DFT results

Task: estimate the PBEsol on HSE06 geometries result for the As_Si–Fᵢ pair in Si-I (charge +1, spin 1/2, about Cs symmetry, nucleus: Si with 4 Si at 2.35 to 2.36 Å, 4.4 Å from the atom with the most spin) (remark: this charge is never the stable one; probably depends on the cell's size; the isotropic part lacks core polarization).
Answer: ²⁹Si Fermi contact term -28.6 MHz and axial component b of the ²⁹Si hyperfine tensor (A∥ = a + 2b) -0.10 MHz

Task: estimate the detailed balance with unit sticking on r²SCAN+rVV10//rev-vdW-DF2 result for C₂H₄(ads) on Mo₅Si₃(110) with Si termination (remark: the same calculation in rev-vdW-DF2 missed its lab check on binding energies).
Answer: common logarithm of the desorption rate coefficient k_des in s⁻¹ at 200 °C 0.2, common logarithm of the desorption rate coefficient k_des in s⁻¹ at 300 °C 3.0 and common logarithm of the desorption rate coefficient k_des in s⁻¹ at 400 °C 5.0